Simulation summary

Task: estimate the ωB97M-V//ωB97X-D3(BJ) result for the gas-phase dissociative electron attachment e⁻ + ZrCl3(hmds) → ZrCl2(hmds)⁻ + Cl (hmds: bis(trimethylsilyl)amido) (remark: not checked against measurements).
Answer: thermochemical threshold at 0 K 3.88 eV